We ran HSE on Feᵢ in α-AlF₃ (remark: this charge state isn't settled) and found that its distance between Fe and its nearest neighbor F in the +2 charge state is 2.02 Å and its distance between Fe and its nearest neighbor F in the +1 charge state is 2.12 Å.